CsAgO (space group #63); DFT-PBEsol; hole mass (harmonic mean over directions): 0.649 m_e; shear modulus (Hill average): 4.25 GPa; Young's modulus (Hill average): 11.98 GPa; Poisson's ratio (Hill average): 0.410; longitudinal speed of sound in a polycrystal: 2.394 km/s
Cs₄CdNi₃F₁₂ (space group #166), +1.2% (0001) biaxial strain; DFT-PBEsol; largest spin moment on one atom: 1.673 μB; energy relative to the unstrained cell: 0.846 meV/atom; mean in-plane stress, positive in tension: 0.995 GPa
GeSi₃C₃Sn (space group #156), at a pressure of 12 GPa; DFT (LDA); density of states within about 0.2 eV of the Fermi level: 0.176 states/eV per atom
ordered Ta₀.₅Nb₀.₅P (space group #44); PET-MAD-S 1.6 (machine-learned potential) (remark: without LO-TO splitting); highest zone-center phonon: 367 cm⁻¹
ZnSiN2 (space group P3m1), +2% uniaxial strain along [0001]; DFT (LDA); volume: 10.3 Å³ per atom
FeNi₂Se₄ (space group #227); DFT (LDA); density of states within about 0.4 eV of the Fermi level: 0.593 states/eV per atom
YScO₃ (space group #156); GW (G₀W₀@LDA); calculated band gap: 5.66 eV; vs experiment: YScO3 (phase not stated): band gap = 5.8 eV (film, co-sputtered on Ge)
Al₄TeSeS₂ (space group #156), P3m1 ordering, 12% unlike pairs; PBEsol+D3(BJ); calculated band gap: 0.27 eV